First-principles data

Q: What does HISS give for MoYGe (space group P4/nmm)?
A: The net magnetization is 0.17 μB per atom.

Task: estimate the PBEsol on HSE06 bands + spin-orbit coupling result for AlZnPSe (space group R3m) (under biaxial strain of +2.4% in the (0001) plane).
Answer: directionally averaged electron mobility at 300 K 242.8 cm2/V·s, mean electron mobility in the plane of strain at 300 K 255.9 cm2/V·s, electron mobility perpendicular to the strained plane at 300 K 216.7 cm2/V·s, orientation-averaged mobility of holes at 300 K 103.7 cm2/V·s, average hole mobility in the strained plane at 300 K 45.76 cm2/V·s and μ_h (300 K, perpendicular to the strained plane) 219.6 cm2/V·s

Task: estimate the HISS result for SbSO (space group I4/mmm) (under uniaxial strain of +2% in the [110] direction, other dimensions fixed) (remark: without LO-TO splitting).
Answer: ω_max(Γ) 562 cm⁻¹

Task: estimate the PBEsol0 result for ZnHg2SeTe2 (space group Imm2) (1.5 GPa).
Answer: calculated band-gap energy 0.93 eV

Q: What does r2SCAN give for Mn2C (space group I4/mcm) (on the lattice of Mn2B) (remark: without LO-TO splitting)?
A: The ω_max(Γ) is 495 cm⁻¹.

Task: estimate the PET-MAD-S 1.6 (machine-learned potential) result for MgHfF6 (space group Fm-3m).
Answer: Voigt–Reuss–Hill shear modulus 39.75 GPa, VRH Young's modulus 102.2 GPa, second-order elastic constant C11 200.9 GPa, second-order elastic constant C12 18.55 GPa, second-order elastic constant C44 21.04 GPa and Poisson's ratio (Voigt–Reuss–Hill average) 0.285

Task: estimate the PBEsol result for LiCl (space group P63/mmc).
Answer: static k value 10.0
In the lab, LiCl (Fm-3m) shows a static permittivity of 11.95.

Task: estimate the r2SCAN result for ZnMgKBO3Br2 (space group R3) (remark: without LO-TO splitting).
Answer: ω_max(Γ) 1267 cm⁻¹

Q: What does HSE06 give for CuZr3N (space group Pmmm)?
A: The average volume per atom is 17.3 Å3/atom.

Q: What does PBEsol give for RuCoCaGe2 (space group I-4m2)?
A: The formation enthalpy is -0.51 eV/atom.

Q: What does MACE-MPA-0 (machine-learned potential) give for Zn3Be2Se5 (space group R3m)?
A: The minimum optical phonon frequency ω_min at the Γ point (imaginary modes negative) is 40.52 cm⁻¹.

Q: What does GAM give for RbCsS (space group P42/mmc)?
A: The average volume per atom is 44.4 Å3/atom.

Task: estimate the r2SCAN-L result for InAg2Hf (space group Fm-3m).
Answer: formation enthalpy 0.01 eV/atom

Task: estimate the HSE06 result for ZrS (space group P4/nmm) (under biaxial strain of +1.6% in the (110) plane).
Answer: density of electronic states g(E) within roughly 0.2 eV on either side of the Fermi level 0.553 states/eV per atom

Q: What does PBEsol give for Cu2NiTa (space group P4mm)?
A: The formation enthalpy is -0.02 eV/atom.

Task: estimate the PBEsol result for SnIn2ZnO6 (space group R3).
Answer: formation enthalpy -1.60 eV/atom